Calculated properties

An N atom (bonded to 4 Ga at 1.94 to 1.96 Å; 5.9 Å into the Al0.25Ga0.75N from the interface at the N face (000-1) of Al0.25Ga0.75N) in a stack of Al0.25Ga0.75N capped with Si3N4 on its polar surfaces was studied in HSE06 (remark: one small model of the interface), where its intrinsic-atomic-orbital (IAO) charge of N (ground state) equals -0.85 e.

Within HSE06, an N atom (bonded to 3 Si at 1.72 to 1.80 Å; 1.1 Å into the amorphous Si3N4 from the interface) in a stack of Si3N4 film on the GaN(1-100) substrate (remark: one small model of the interface) is found to have an intrinsic-atomic-orbital (IAO) charge of N (ground state) of -1.13 e.

Within HSE06, an N atom (bonded to 3 Si at 1.73 to 1.80 Å; 6.7 Å into the amorphous Si3N4 from the interface) in a stack of SiO2-on-Si3N4 structure (remark: one small model of the interface) is found to have an intrinsic-atomic-orbital (IAO) charge of N (ground state) of -1.10 e.